Calculated properties

* a-InGaZnO4, O atom (bonded to 3 In and 1 Zn; 3.52 Å from the defect) at interstitial H (charge -1; as H on metal; nearest metals In at 1.8 Å, In at 2.0 Å, Ga at 3.0 Å, Ga at 3.0 Å and In at 3.1 Å): r2SCAN (remark: not checked against measurements; a learned potential made the glass; usually not the lowest form at this charge; includes a lasting rearrangement of the glass; without the cell's charged background, about 0.2 eV higher per unit of positive charge; with the core hole its sign may differ) initial-state contribution to the O 1s binding energy shift from the average over O atoms in the defect-free film 0.61 eV, ΔE_B(O 1s, initial state) with respect to the same site in the defect-free cell 0.35 eV